1. Cs$_{4}$AgSb$_{2}$Cl$_{12}$ [R$\bar{3}$m]: r2SCAN+rVV10 DOS at the Fermi level 0.24 per eV per atom
2. Cs4AuH2Cl [P2/m]: r2SCAN+rVV10 Cs–H nearest-neighbor distance 3.17 Å, Cs–Cl nearest-neighbor distance 3.45 Å, Cs–Au nearest-neighbor distance 3.50 Å
3. Cu$_{3}$PO$_{4}$ (cuprous phosphate) [P$\bar{3}$m1]: r2SCAN shifted to the HSE06 gap static index of refraction (electronic only) 2.08, high-frequency dielectric constant ε$_{∞}$ 4.33, refractive index at 589 nm 2.24, long-wavelength refractive-index anisotropy 0.001, Δn at 589 nm 0.046, direct optical absorption onset E$_{onset}$ at 1 μm⁻¹ 2.50 eV
4. Rb$_{2}$CaV$_{3}$F$_{12}$ [R$\bar{3}$m]: r2SCAN+U V–F nearest-neighbor distance 1.96 Å, Ca–F nearest-neighbor distance 2.27 Å, Rb–F nearest-neighbor distance 2.97 Å